{"compound": "Br-adsorbed Mo(211) (θ = 16.5 Br/nm², initially adsorbate-free surface)", "system": "0.97 nm² surface cell", "method": "r²SCAN+rVV10", "remark": "a rebuilt layer, which a real surface needn't reach; r2SCAN+rVV10's magnetism here may be an artefact", "average Bader charge, before surface modification, on surface Mo atoms that receive 2 added Br [e]": -0.04, "mean QTAIM (Bader) atomic charge of surface Mo in the modified surface, 2 added Br attached [e]": 0.27, "mean d(Mo–Mo) of intact back bonds, pre-modification, surface Mo receiving 2 added Br [Å]": 2.686, "avg. Mo-Mo back bond length, modified surface, intact bonds, surface Mo with 2 added Br [Å]": 2.706}